| Compound | Case | Theory | Remark | Pseudocubic lattice parameter, shortest axis [Å] | Median of the three pseudocubic lattice parameters [Å] | Longest pseudocubic lattice constant [Å] |
|---|---|---|---|---|---|---|
| antipolar orthorhombic (Pbca) Hf0.5Zr0.5O2 with Y on 12.5% of the cation sites, Ce on 6.25% of the cation sites and compensating vacancies on 3.12% of the O sites | stress-free, one quasi-random Hf13Zr13Y4Ce2O62 cell | GGA-PBEsol | - | 5.091 | 5.136 | 5.260 |
| P42/nmc-phase ZrO2 whose cation sites are 3.12% Zn and whose O sites are 1.56% vacant, the vacancies compensating the dopant | film constrained in plane to the (111) net of the polar phase, biaxially strained by -2%, own lowest-energy orientation, alloy modeled by one Zr31ZnO63 SQS | GGA-PBEsol | not checked against measurements | 5.059 | 5.060 | 5.181 |
| non-polar Pbcn phase of HfO2 | lattice-matched to the polar phase's (001) plane under -2% biaxial strain, in its own preferred orientation by energy | LDA | not checked against measurements | 4.878 | 5.079 | 5.675 |
| Al-Ta co-doped m-Hf0.5Zr0.5O2 (P21/c), 12.5 cat% Al and 12.5 cat% Ta | no applied stress, one SQS realization with cell contents Hf12Zr12Al4Ta4O64 | GGA-PBEsol | not checked against measurements | 5.050 | 5.087 | 5.273 |
| tetragonal (P42/nmc) ZrO2 with La on 6.25% of the cation sites and compensating vacancies on 1.56% of the O sites, with the dopants filling adjacent cation planes in turn, normal to the polar phase's b axis | stress-free, Zr30La2O63 cell | r2SCAN+rVV10 | not checked against measurements | 5.125 | 5.128 | 5.203 |
| tetragonal (P42/nmc) Hf0.5Zr0.5O2 co-doped with 12.5 at.% In and 12.5 at.% Ta (cation basis) | no applied stress, one SQS realization with cell contents Hf12Zr12In4Ta4O64 | GGA-PBEsol | not checked against measurements | 5.061 | 5.075 | 5.213 |
| t-phase (P42/nmc) HfO2 with Y and Si dopants on 6.25% and 3.12% of the cation sites and compensating vacancies on 1.56% of the O sublattice | no applied stress, one SQS realization with cell contents Hf29Y2SiO63 | LDA | not checked against measurements | 5.024 | 5.024 | 5.072 |
| non-polar orthorhombic (Pbcn) HfO2 with Zr on 75% of the cation sites, with the dopants filling adjacent cation planes in turn, normal to the polar phase's a axis | fully relaxed Zr24Hf8O64 supercell | r²SCAN | - | 4.968 | 5.230 | 5.729 |
| t-phase (P42/nmc) Hf0.5Zr0.5O2 with Gd and Ti dopants on 12.5% and 6.25% of the cation sites and compensating vacancies on 3.12% of the O sublattice | no applied stress, one SQS realization with cell contents Hf13Zr13Gd4Ti2O62 | r²SCAN | not checked against measurements; the tetragonal cell is distorted, and is tetragonal only on average | 5.118 | 5.137 | 5.218 |
| antipolar orthorhombic (Pbca) ZrO2 with Si on 3.12% of the cation sites and uncompensated vacancies on 3.12% of the O sites | stress-free, one quasi-random Zr31SiO62 cell | r²SCAN | not checked against measurements | 5.031 | 5.106 | 5.274 |
| non-polar Pbcn phase of HfO2 with 6.25% of the cations replaced by Al and 6.25% by Ta | no applied stress, one SQS realization with cell contents Hf28Al2Ta2O64 | r2SCAN+rVV10 | not checked against measurements | 4.866 | 5.160 | 5.670 |
| antipolar orthorhombic (Pbca) HfO2 with Sc on 6.25% of the cation sites, compensating vacancies on 1.56% of the O sites and uncompensated vacancies on 3.12% of the O sites | stress-free, one quasi-random Hf30Sc2O61 cell | GGA-PBEsol | not checked against measurements | 4.988 | 5.036 | 5.206 |
| P21/c Hf0.5Zr0.5O2 with 3.12% of the cations replaced by Ca, charge-balanced by O vacancies at 1.56% site concentration | film constrained in plane to the (111) net of the polar phase, biaxially strained by 0%, own lowest-energy orientation, alloy modeled by one Zr16Hf15CaO63 SQS | GGA-PBEsol | not checked against measurements; the monoclinic phase is strongly distorted | 5.073 | 5.173 | 5.394 |
| P21/c ZrO2 with 18.8% of the cations replaced by Sc, charge-balanced by O vacancies at 4.69% site concentration | no applied stress, one SQS realization with cell contents Zr26Sc6O61 | HSE | not checked against measurements | 5.163 | 5.176 | 5.297 |
| t-phase (P42/nmc) Hf0.5Zr0.5O2 with Gd and Ge dopants on 12.5% and 6.25% of the cation sites and compensating vacancies on 3.12% of the O sublattice | no applied stress, one SQS realization with cell contents Hf13Zr13Gd4Ge2O62 | GGA-PBEsol | not checked against measurements | 5.088 | 5.126 | 5.140 |
| Al/F co-substituted tetragonal Hf0.5Zr0.5O2 of space group P42/nmc, with Al on 12.5% of cation sites and F on 6.25% of anion sites | no applied stress, one SQS realization with cell contents Hf14Zr14Al4O60F4 | GGA-PBEsol | not checked against measurements; the tetragonal cell is distorted, and is tetragonal only on average | 5.021 | 5.032 | 5.214 |